First-principles data

- tetragonal lanthanum tin arsenide La5Sn2As (space group I4/mcm, No. 140): r2SCAN tin site moment -0.04 μ_B, arsenic site moment -0.03 μ_B
- cubic HfMnFeAl intermetallic (space group F-43m, No. 216): r2SCAN hafnium site moment -0.32 μ_B, aluminum site moment -0.07 μ_B